When Mg$_3$PCl$_3$ (Pm$\bar{3}$m, #221) is calculated with DFT-PBEsol, the calculated VBM–CBM gap is 2.3 eV.